formula & symmetry & method & hyperbolic bandwidth [eV] & mean imaginary part of the interband dielectric function from 800 to 2500 nm \\
\hline
Sn$_{2}$Se$_{3}$ & P$\bar{3}$m1, no. 164 & r²SCAN+rVV10 & 0.00 & 14 \\
In$_{7}$Ga$_{2}$ & P$\bar{3}$1m, no. 162 & r²SCAN & 0.00 & 32 \\
ZnAl$_{3}$ & Cmmm, no. 65 & r²SCAN & 0.00 & 74 \\
Y5TiN6 & C2/m & r²SCAN & 0.00 & 2.2 \\
V$_{2}$BC & Cmcm, no. 63 & r²SCAN & 0.00 & 32 \\
Nb$_{2}$Fe$_{3}$Cu & P6$_{3}$/mmc, no. 194 & r²SCAN & 0.00 & 64 \\
Mg$_{2}$Ir$_{5}$SnSi$_{2}$ & P4/mbm, no. 127 & r²SCAN & 0.00 & 34 \\
ScCuZn & Amm2, no. 38 & r²SCAN & 0.00 & 45 \\
La3Ni7Al2 & R-3m & r²SCAN & 0.00 & 49 \\
La$_{2}$Rh$_{5}$Ga$_{4}$ & Fmmm, no. 69 & r²SCAN & 0.00 & 47 \\
BaScPd & P4/nmm, no. 129 & r²SCAN & 0.00 & 26 \\
Ba2RhPd3As4 & P-4m2 & r²SCAN & 0.03 & 25 \\
SrPdAgSi$_{2}$ & I$\bar{4}$m2, no. 119 & r²SCAN & 0.00 & 21 \\
TiPd3In & C2/m & r²SCAN & 0.00 & 43 \\
Zr$_{2}$BS & R$\bar{3}$m, no. 166 & r²SCAN & 0.50 & 3.5 \\
Pd$_{3}$S$_{2}$ & C2/c, no. 15 & r²SCAN & 0.00 & 34 \\